DFT results

1. ilmenite-type sodium niobate (10$\bar{1}$1) surface (R$\bar{3}$), 13.4 Å film: PBE electron affinity 2.65 eV
2. 4H-tin diselenide, two-dimensional structure, 3 layers: r2SCAN+D3(BJ) (remark: doubtful) electron affinity 5.41 eV [lab value: SnSe2 (P-3m1): electron affinity = 5.18 eV (n-type)]
3. Al$_{2}$AsSb (11$\bar{2}$0) surface (R3m), 8.5 Å film: HSE06 electron affinity 3.94 eV
4. MoS$_{2}$Se$_{2}$W (Pm), two-dimensional structure, 2 layers: rev-vdW-DF2 (remark: doubtful) electron affinity 3.79 eV
5. Al$_{2}$NP (11$\bar{2}$0) surface (P3m1), 10.5 Å film: r2SCAN electron affinity 3.78 eV
6. monoclinic gallium(III) oxide (001) surface, 22.3 Å film: rev-vdW-DF2 electron affinity 5.79 eV [lab value: Ga2O3 (C2/m): electron affinity = 4 eV (approximate)]
7. WSeTe, sheet: r2SCAN (remark: doubtful) electron affinity 3.33 eV
8. Ga$_{3}$In$_{3}$Se$_{4}$Te$_{2}$, two-dimensional structure: PBE0@PBE electron affinity 3.52 eV
9. InGaP$_{2}$ (indium gallium phosphide) (P3m1), (11$\bar{2}$0)-oriented surface, 4.0 Å film: PBEsol electron affinity 3.84 eV
10. As$_{2}$Ga$_{4}$InP$_{3}$ (010) surface (Cm), 4.0 Å film: LDA electron affinity 3.86 eV
11. MgZn3O4 (P3m1), (11-20) surface, 6.6 Å film: HSE06@PBE electron affinity 3.96 eV
12. gallium selenide (11$\bar{2}$0) surface (P6$_{3}$/mmc), 7.7 Å film: PBE electron affinity 4.29 eV [lab value: GaSe (phase not stated): electron affinity = 3.35 eV]
13. aluminum arsenide, (110)-oriented film, about 14 Å thick, with Sb for the outermost As: PBE0@PBE electron affinity 3.96 eV
14. Cr2Br3Cl3, sheet: PBEsol (remark: doubtful) electron affinity 4.63 eV
15. lithium hydroxide, two-dimensional structure: PBE electron affinity 1.18 eV
16. Mg$_{2}$CdO$_{3}$ (magnesium cadmium oxide) (Immm), (010)-oriented surface, 4.5 Å film: PBE0@PBE electron affinity 2.79 eV
17. Al$_{2}$ClP (Pmn2$_{1}$), two-dimensional structure, 2 layers: r2SCAN+D3(BJ) electron affinity 5.35 eV
18. wurtzite indium nitride (10$\bar{1}$0) surface (P6$_{3}$mc), 9.3 Å film: PBE electron affinity 4.78 eV [lab value: InN (P63mc): electron affinity = 5.8 eV (approximate value)]
19. boron nitride (Fmm2), two-dimensional structure, 2 layers: LDA electron affinity 2.01 eV [lab value: BN (cubic, F-43m): electron affinity = -0.3 eV]
20. copper indium diselenide (11$\bar{2}$0) surface (R3m), 8.2 Å film: PBE electron affinity 4.63 eV [lab value: CuInSe2 (chalcopyrite, I-42d): electron affinity = 4.58 eV (300 K)]
21. Mg$_{3}$Zn$_{2}$O$_{5}$ (magnesium zinc oxide) (Immm), (010)-oriented surface, 8.6 Å film: r2SCAN electron affinity 2.18 eV
22. SrZn2As2 (P-3m1), (11-20) surface, 4.3 Å film: optB88-vdW electron affinity 2.73 eV
23. FeSbS (P21/c), (010) surface, 11.7 Å film: PBE (remark: doubtful) electron affinity 4.61 eV
24. GaInSSe (R3m), two-dimensional structure, 2 layers: PBE (remark: doubtful) electron affinity 4.97 eV